First-principles data

1. VCrGaC (P63mc): LDA calculated band-gap energy 0.00 eV
2. Y2Co5Sb2 (P4/mmm): PBEsol net spin moment 0.46 Bohr magnetons per atom
3. CsRbCd2SbP (P-3m1): r2SCAN ΔH_f -0.44 eV atom⁻¹
4. Ag2Cr2SnS6 (C2/m), C2/m order with 67% unlike pairs: PBEsol+DMFT calculated band-gap energy 1.59 eV